Computed values

A Ta_V center (site 1 of 3) in V5Ni (C2/m) (1 in every 20 substituted) was studied in DFT-PBEsol, where its substitution energy equals 0.2 eV.

Within GW (G₀W₀@r²SCAN), the (110) face of strontium pyrotantalate (Sr2Ta2O7) (C2/m) (5.6 Å slab) is found to have a theoretical smallest valence-to-conduction band gap at the same k-point of 6.585 eV. Experimentally, bulk Sr2Ta2O7 (Cmcm) has a band gap of 4.6 eV (powder).

Within DFT-r2SCAN, a Re_Si center in nickel disilicide (NiSi2) (Fm-3m) (1 in every 32 substituted) is found to have an a-axis lattice constant of 5.388 Å, a ⟨d⟩ from the doped site to its 4 NNs of 2.533 Å and a ΔV/V (per-atom volumes) of 0.442 %.

Within PET-OMat-S (machine-learned potential), a Cu_Fe center in FeRh2Se4 (P-1) (1 in every 4 substituted) is found to have a substitution energy of -0.1 eV.

A Bi_Sn center (3-fold site) in Y3Co2Sn3 (P-1) (1 in every 12 substituted) was studied in HSE12, where its average DOS within approximately ±0.4 eV of the Fermi level equals 0.396 states/eV per atom.

An O_i⁰ center in Sr2Sb2O2S3 (C2/m) (27-atom supercell, elemental reference states) was studied in DFT-r2SCAN, where its formation energy equals -1.1 eV.

Pt8Ni (001) (I4/mmm) (7.7 Å slab) was studied in DFT-r2SCAN, where its average nearest-neighbor distance equals 2.675 Å, its separation of the film's two opposite outermost atomic planes equals 5.734 Å and its minimum nearest-neighbour distance equals 2.613 Å.

A V_In⁰ center in ScIn (P4/mmm) (32-atom simulation cell, Sc-rich chemical potentials) was studied in r²SCAN+rVV10, where its formation energy equals 1.2 eV.

The (10-10) surface of Y6AlTe2 (P-62m) (21.3 Å film) was studied in HISS, where its theoretical band gap E_g equals 0.0 eV.

Within DFT-r2SCAN, an In_Mg center in SrCa2MgAu4 (R-3m) (1 in every 4 substituted) is found to have an a-axis lattice constant of 5.034 Å, a lattice parameter c of 26.01 Å, a ⟨d⟩ from the doped site to its 8 NNs of 3.133 Å and a ΔV/V (per-atom volumes) of 0.232 %.

B2 neptunium monotelluride (110) (10.4 Å slab) was studied in DFT-r2SCAN (remark: doubtful: it includes the strain energy of another functional's geometry), where its γ_surf equals 0.4 J m-2.

Hf4C2AsS (11-20) (P-6m2) (6.7 Å slab) was studied in BEEF-vdW (remark: doubtful: it includes the strain energy of another functional's geometry), where its γ_surf equals 2.3 J m-2.